Simulation summary

indium gold antimonide InAu2Sb (#123)
functional: rSCAN
DOS near EF (about ±0.2 eV): 0.374 states/eV per atom
average Fermi velocity: 11.07 10⁵ m/s

PdCrTe4 (P2/m)
functional: PBEsol+SOC
DOS near EF (about ±0.2 eV): 0.391 states/eV per atom
maximum atom-resolved spin moment: 2.919 μ_B
max. abs. orbital moment on a single atom: 0.010 μ_B

intermetallic Ti2W3Ni (#5), at 4 GPa
functional: hybrid DFT (HSE06)
DOS near EF (about ±0.2 eV): 0.515 states/eV per atom

intermetallic HfTi2Ga4 (#71), at 16 GPa
functional: HISS
DOS near EF (about ±0.2 eV): 0.295 states/eV per atom

zirconium nitride Zr4N (#221)
functional: DFT (PBEsol)
DOS near EF (about ±0.2 eV): 0.789 states/eV per atom
Voigt–Reuss–Hill shear modulus: 76.31 GPa
E_VRH: 194.6 GPa
C11: 225.8 GPa
C12: 103.0 GPa
C44: 88.26 GPa

CsCl-type TiRu, +6.75% shear strain between [110] and [001]
functional: DFT (PBEsol)
DOS near EF (about ±0.2 eV): 0.257 states/eV per atom
average Fermi velocity: 7.223 10⁵ m/s
E(ε) − E(0): 18.55 meV/atom
shearing stress (τ): 6.312 GPa

intermetallic Mn2FeCo (#38), +1% biaxial strain in the (001) plane
functional: DFT (r2SCAN)
DOS near EF (about ±0.2 eV): 1.277 states/eV per atom
⟨σ∥⟩ (tension positive): 5.502 GPa

intermetallic Sc5RuPd4 (#123)
functional: HISS
DOS near EF (about ±0.2 eV): 0.406 states/eV per atom